- BaAlPb in P-6m2: vdW-DF2 formation energy -0.4 eV atom⁻¹